First-principles data

SevenNet-l3i5 (machine-learned potential) gives Fe_Ni in GaNi2La2 (P4/mbm) (1 in 12) an energy of substitution of 1.18 eV. r2SCAN predicts that Sr3Sn4Sb (I4/mcm) has a DOS within ~0.4 eV of EF of 0.475 states/eV per atom. sX-LDA predicts that Ru2SrBaO6 (I-42m) has a highest spin moment of any atom of 2.223 μ_B. HSE06 predicts that the Au2Pd3Pt(101) surface (P4/mmm) (13.6 Å film) has a calculated band-gap energy of 0.00 eV.